{"compound": "La₃Ag₃In", "space_group": "P1̄", "system": "neutral interstitial B, 28 atoms per supercell, pure elements as reference", "method": "SG4", "remark": "doubtful: it includes the strain energy of another functional's geometry", "formation enthalpy [eV]": 0.52}
{"compound": "WMo11", "space_group": "Immm", "system": "neutral Mo vacancy (site 5 of 5), 24-atom cell, W-rich", "method": "optB88-vdW", "remark": "doubtful: it includes the strain energy of another functional's geometry", "formation enthalpy [eV]": 2.82}
{"compound": "TaWGe₂Si₂", "space_group": "P4/mmm", "system": "neutral Ge vacancy defect, 24 atoms per supercell, pure elements as reference", "method": "PBEsol", "formation enthalpy [eV]": 2.80}
{"compound": "ordered In₀.₂₅Al₀.₇₅As₀.₇₅Sb₀.₂₅", "space_group": "P1", "system": "neutral Al vacancy defect (next to 3 As and 1 Sb), 32 atoms per supercell, pure elements as reference", "method": "r2SCAN+rVV10", "formation enthalpy [eV]": 3.99}
{"compound": "Rb₂PdCl₃I", "space_group": "Amm2", "system": "neutral native Rb interstitial, 28 atoms per supercell, pure elements as reference", "method": "SCAN", "remark": "doubtful: it includes the strain energy of another functional's geometry", "formation enthalpy [eV]": -1.80}
{"compound": "Sn3Si4", "space_group": "C2/m", "system": "neutral Sn interstitial, 42-atom cell, Si-rich", "method": "HSE06", "remark": "doubtful: it includes the strain energy of another functional's geometry", "formation enthalpy [eV]": 3.09}
{"compound": "PtPd9Ag2", "space_group": "P4/mmm", "system": "neutral Ag-on-Pd antisite (site 4 of 4), 24-atom cell, from the pure elements", "method": "PBEsol", "formation enthalpy [eV]": 0.00}
{"compound": "HfTaVC₂", "space_group": "R3m", "system": "neutral Hf vacancy defect, 35 atoms per supercell, pure elements as reference", "method": "PBEsol", "formation enthalpy [eV]": 5.21}
{"compound": "TiRu₆Si₅", "space_group": "C2/m", "system": "neutral Si vacancy defect (site 3 of 3), 36 atoms per supercell, pure elements as reference", "method": "r2SCAN", "remark": "doubtful", "formation enthalpy [eV]": 0.78}
{"compound": "Cd₃Hg₃S₂Te₄", "space_group": "Pm", "system": "neutral interstitial Cu, 24 atoms per supercell, pure elements as reference", "method": "HSE06", "remark": "doubtful: it includes the strain energy of another functional's geometry", "formation enthalpy [eV]": 1.05}
{"compound": "Nb₂MoAl₃N₆", "space_group": "P3m1", "system": "neutral interstitial H, 48 atoms per supercell, pure elements as reference", "method": "MACE-MPA-0 (machine-learned potential)", "formation enthalpy [eV]": -0.17}
{"compound": "LaNiBi", "space_group": "F-43m", "system": "neutral Ni interstitial, 24-atom cell, from the pure elements", "method": "PET-OMat-S (machine-learned potential)", "formation enthalpy [eV]": 1.31}